We ran DFT (PBEsol) on CaCdAg$_4$ (F$\bar{4}$3m) and found that its density of states N(E) averaged over approximately E$_F$ ± 0.2 eV is 0.515 states/eV per atom, its shear modulus (VRH average) is 27.24 GPa, its Young's modulus (Voigt–Reuss–Hill average) is 73.41 GPa, its elastic stiffness c11 is 106.2 GPa, its elastic stiffness c12 is 67.10 GPa and its elastic stiffness c44 is 34.04 GPa.

We ran HISS on hexagonal close-packed zinc (hcp (A3) input geometry) and found that its density of states N(E) averaged over approximately E$_F$ ± 0.2 eV is 0.151 states/eV per atom and its mean carrier speed at the Fermi energy is 16.88 10⁵ m/s.

When Ni$_2$PdSn (P6$_3$/mmc) is calculated with LAK, the density of states N(E) averaged over approximately E$_F$ ± 0.2 eV is 0.642 states/eV per atom.

When CaPdAu$_6$ (I4/mmm) is calculated with DFT (PBEsol), the density of states N(E) averaged over approximately E$_F$ ± 0.2 eV is 0.258 states/eV per atom, the shear modulus (VRH average) is 35.91 GPa, the Young's modulus (Voigt–Reuss–Hill average) is 99.28 GPa, the elastic stiffness c11 is 167.0 GPa, the elastic stiffness c12 is 129.7 GPa and the elastic stiffness c13 is 122.9 GPa.

We ran WC on BaNiRhP$_2$ (I$\bar{4}$m2) and found that its density of states N(E) averaged over approximately E$_F$ ± 0.2 eV is 0.839 states/eV per atom.

We ran DFT-LDA on Pt$_3$In$_2$Cu (P$\bar{3}$m1) and found that its density of states N(E) averaged over approximately E$_F$ ± 0.2 eV is 0.412 states/eV per atom.

We ran r2SCAN+rVV10 on WMnFeAl (F-43m) and found that its density of states N(E) averaged over approximately E$_F$ ± 0.2 eV is 0.142 states/eV per atom.

We ran hybrid DFT (HSE06) on NiAs-type titanium arsenide (P6$_3$/mmc) (pressure: 4 GPa) and found that its density of states N(E) averaged over approximately E$_F$ ± 0.2 eV is 0.582 states/eV per atom and its mean carrier speed at the Fermi energy is 3.231 10⁵ m/s.

When Sn2CuIn (P4/mmm) (on the lattice of Ag2CuIn) is calculated with LDA (VWN), the density of states N(E) averaged over approximately E$_F$ ± 0.2 eV is 0.365 states/eV per atom.

We ran DFT-LDA on NaAlVO$_4$ (I$\bar{4}$) and found that its density of states N(E) averaged over approximately E$_F$ ± 0.2 eV is 0.655 states/eV per atom, its spin polarisation near the Fermi level is 100 % and its largest atomic spin magnetic moment is 0.886 Bohr magnetons.

When LaAu$_2$ZnGa (I$\bar{4}$m2) is calculated with DFT-LDA, the density of states N(E) averaged over approximately E$_F$ ± 0.2 eV is 0.645 states/eV per atom.

We ran DFT-LDA on CaZn3Ge (I4mm) and found that its density of states N(E) averaged over approximately E$_F$ ± 0.2 eV is 0.280 states/eV per atom.